Computed values

We ran r2SCAN meta-GGA on a (100) slab of La-Mg-Pd compound LaMg4Pd (space group Pmma, #51) (LaMgPd termination above Mg) and found that its E_vac − EF is 3.2 eV.